Calculated properties

tetragonal ZrO2(001) covered by Ru(10-11), fit 2 by r²SCAN+rVV10 (remark: this method failed a lab check: work of separation) → work of separation 1.76 J/m²
Pnma YF3(101) on C2/c GdNbO4(010) by r²SCAN+rVV10 → work of separation 0.934 J/m², shortest distance across 2.22 Å, interface dipole -0.0862 eV
BeS(110) covered by TiH2(101) by r²SCAN+rVV10 (remark: this method failed a lab check: work of separation) → work of separation 0.439 J/m²
Fd-3m Ge(111) on P-3m1 CaMg2N2(0001) by r²SCAN+rVV10 → work of separation 1.38 J/m², shortest distance across 1.91 Å, interface dipole 2.03 eV
Dy2O3(110) covered by PbS(100) by r²SCAN+rVV10 → work of separation 0.820 J/m², shortest distance across 2.25 Å, interface dipole 0.989 eV
Ni(001)/Ta-terminated TaN(10−11) (tungsten carbide structure) interface by r²SCAN+rVV10 → work of separation 4.72 J/m², work of adhesion (at most twice the metal's surface energy) 4.72 J/m², contact angle 51.8 degrees, spacing 2.01 Å
BaSrTi2O6(110) [perovskite (100)] covered by LiBr(100) by r²SCAN+rVV10 → work of separation 0.942 J/m², shortest distance across 2.10 Å, interface dipole 0.521 eV
Sr2NI(0001) covered by Fe(111) by r²SCAN+rVV10 (remark: this method failed a lab check: work of separation) → work of separation 0.578 J/m²
Re(0001)/WO3(−101) (monoclinic tungsten trioxide structure) interface by r²SCAN+rVV10 (remark: this method failed a lab check: a work of adhesion's change between two substrates) → work of separation 1.10 J/m², work of adhesion (at most twice the metal's surface energy) 1.10 J/m², contact angle 131 degrees
Y2O3(110) covered by Lu2O3(110) by r²SCAN+rVV10 → work of separation 3.19 J/m², shortest distance across 2.17 Å, interface dipole 0.545 eV
Bi2MoO6(120) covered by CaF2(110) by r²SCAN+rVV10 → work of separation 0.704 J/m², shortest distance across 2.05 Å, interface dipole -1.38 eV
MoSe2(0001) covered by CaS(100), fit 2 by r²SCAN+rVV10 → work of separation 0.346 J/m², shortest distance across 3.54 Å, interface dipole -0.245 eV